Computed values

| crystal | symmetry | case | method | remark | result |
|---|---|---|---|---|---|
| F dopant at the O site of amorphous In-Zn-O with cation ratio In:Zn = 1:1 | - | on a fourfold-coordinated O site with Zn (1.92, 1.96, 2.04 Å) and In (2.21 Å) neighbors in the pristine host | HSE | a learned potential made the glass; not checked against measurements; one site in one model; includes a lasting rearrangement of the glass | Fermi level, counted upwards from the conduction band minimum, at which the ion takes two electrons and parts into a neutral O vacancy and a distant ion (charge +1) 0.97 eV |
| bixbyite In2O3 | Ia-3 | Bi on In's site, charge +1, spin 1/2, on the In site with 6 O at a mean 2.19 Å, about C2 symmetry, nucleus: O with 3 In at 2.17 to 2.26 Å and 1 Bi at 2.23 Å, 2.23 Å from the atom with the most spin, mean of 2 alike | HSE | - | ¹⁷O isotropic hyperfine coupling constant -52.0 MHz; uniaxial hyperfine constant b of the oxygen-17 nucleus (A∥ = a + 2b) -17.6 MHz; Voronoi spin population of the atom 0.105 electrons; s contribution to the site's PAW-sphere spin magnetisation 0.007 electrons; PAW-sphere p spin population of the atom 0.089 electrons |
| amorphous In-Ga-O with In:Ga = 1:5 | - | Ga atom (with a share of the trapped electrons; neighbours O at 1.82, 1.92 and 2.02 Å; nearest metal Ga at 2.56 Å; 1.54 Å from the defect) at an O vacancy (charge 0; the missing O was bonded to 3 Ga; nearest metals Ga at 1.5 Å, Ga at 1.8 Å, Ga at 2.4 Å, Ga at 2.9 Å and In at 3.6 Å) | r²SCAN | not checked against measurements; a learned potential made the glass; with the core hole its sign may differ | ΔE_B(Ga 1s, initial state) with respect to the pristine-film Ga average -0.04 eV; defect-induced initial-state shift in the Ga 1s binding energy of the same atom -0.06 eV |
| cubic FeAl | Pm3̄m | under (112)[1̄1̄1] shear, all other stress components relaxed | r²SCAN | a lower, probably false magnetic state was set aside; run without spin, though a magnetic state lies lower at the highest stress; past the first instability in r2SCAN | deformation energy (26.2% strain in shear) 177.0 meV/atom; deformation energy (27.1% strain in shear) 186.5 meV/atom; deformation energy (28% strain in shear) 195.8 meV/atom |
| cubic OsAl | Pm3̄m | free-standing 0.42 nm thick (110) film, 2-layer slab | RPBE on rescaled r²SCAN geometries | this method missed its lab check on elements' work functions | WF 4.56 eV |
| reaction Mo(acac)3(g) + 3/4 (CH3)3CNH2(g) → Mo(s) + 3/4 CH3C(CH2)CH3(g) + 3/4 CH3CN(g) + 21/4 C2H4(g) + 3 CO2(g) | - | acac: acetylacetonate | ωB97M(2) with measured sublimation enthalpies | the same calculation in ωB97M-V missed its lab check | enthalpy of reaction at 298 K 4.64 eV |
| the reaction SiH2Cl2* → SiHCl2* + H* on Si-terminated tetragonal WSi2(112) precovered with 4.8 CH3 per nm² | - | 1.24 nm² cell | r²SCAN+rVV10//rev-vdW-DF2 | not checked against measurements; the surface itself rearranges; the layer rearranges into a higher form than its reference, and a lower one may exist | reaction energy with each species adsorbed separately -0.39 eV |
| ZB GaAs | - | v_As-mediated S_As diffusion, path: the lowest for long-range travel, charge -2 | HSE | - | migration energy barrier 3.10 eV |
| cleavage of Si₂H₆* to 2 SiH₃* on Si-terminated NiSi₂(111) at 1.7 PF₃ nm⁻² precoverage | - | surface cell area 1.15 nm² | harmonic transition-state theory on rev-vdW-DF2 | this method missed its lab check on clean surfaces' barriers; only an estimate, as no saddle converged | lg(k_fwd/s⁻¹) at 200 °C 3.9; lg(k_fwd/s⁻¹) at 300 °C 5.2; lg(k_fwd/s⁻¹) at 400 °C 6.1; base-10 logarithm of the reaction probability per incident gas molecule at 300 °C, if not blocked by the layer -6.4 |
| one Br atom on free-standing graphene with a four-atom hole (one C and its three neighbours) whose 6 rim atoms each carry one H | - | - | r²SCAN+rVV10 | r2SCAN+rVV10 missed the one such barrier measured; the atom probably desorbs more easily than it passes | activation energy for crossing the sheet from the site where it lands 2.17 eV |
| amorphous InGaZnO4 | - | reaction Zn-O + HCl → Zn-Cl + H-O of one molecule with one Zn-O bond, at one 2.05 Å bond picked for a low transition state, with the attacked Zn bonded to 4 O, and the leaving O to 2 Ga and 2 Zn at angles of 99°, 113° and 126° to the bond, before the molecule comes | r²SCAN+rVV10 | a learned potential made the glass | q_Bader(attacked Zn) 1.31 e; Bader effective charge of the departing O atom -1.29 e |
| LaF₃ (0001) surface | - | top La atom (originally bonded to 9 F) carrying 3 dmae (the surface has 3 F fewer; dmae = 2-dimethylaminoethoxide), 1.33 nm² surface cell | r²SCAN+rVV10 | a state may be metastable; crowded by its periodic images | QTAIM charge of the La atom 2.35 e; Σq_Bader over the ligands -2.11 e; outward movement of the La atom 0.02 angstrom; length of the shortest bond between La and a surface atom 2.41 angstrom; number of remaining La–surface bonds 7 |
| elementary step MoCl₄* → MoCl₃* + Cl* on the Cl-precovered (7.4 per nm²) Si-terminated Mo₃Si(110) surface | - | surface cell area 1.35 nm² | harmonic transition-state theory on r²SCAN+rVV10//rev-vdW-DF2 | the same calculation in rev-vdW-DF2 missed its lab check on clean surfaces' barriers; the layer rearranges into a higher form than its reference, and a lower one may exist; may be too fast, as any rise to the separated fragments isn't counted | lg(k_fwd/s⁻¹) at 200 °C 9.4; lg(k_fwd/s⁻¹) at 300 °C 9.9; lg(k_fwd/s⁻¹) at 400 °C 10.2 |
| amorphous Ga-Zn-O with Ga:Zn = 2:1 | - | O atom (bonded to 3 Ga; 2.98 Å from the defect) at interstitial H (charge -1; as H on metal; nearest metals Ga at 1.6 Å, Ga at 3.3 Å, Ga at 3.4 Å, Ga at 3.5 Å and Ga at 3.5 Å) | LAK on r²SCAN geometries | such values missed their lab check; a learned potential made the glass; usually not the lowest form at this charge | ¹⁷O quadrupolar coupling constant C_Q 4.63 MHz |
| clean (101̄0) facet of GaN | - | etch step ClF3(g) → ClF (on 1 N) + 2 F (each on 1 Ga) (ClF3 breaking its Cl-F bond), 0.99 nm² surface cell | r²SCAN+rVV10 | - | E_HOMO − E_vac of the slab before reaction -5.88 eV; lowest unoccupied level of the slab relative to the vacuum level before reaction -3.96 eV |
| amorphous In-Ga-Zn oxide (In:Ga:Zn = 2:1:1) | - | Ga atom (bonded to 4 O; 3.69 Å from the defect) at an O vacancy with one H 2.3 Å away (charge -1; as H on metal; the missing O was bonded to 1 In, 1 Ga and 1 Zn; the metals nearest to the vacant site are Ga at 1.6 Å, In at 1.8 Å, Zn at 2.6 Å, Zn at 2.9 Å and Ga at 3.4 Å) | r²SCAN | not checked against measurements; a learned potential made the glass; metals trap two of the electrons, and in HSE06 such forms are almost never as stable as charge +1; without the cell's charged background, about 0.2 eV higher per unit of positive charge; with the core hole its sign may differ | ΔE_B(Ga 1s, initial state) with respect to the pristine-film Ga average 0.05 eV; defect-induced initial-state shift in the Ga 1s binding energy of the same atom -0.08 eV |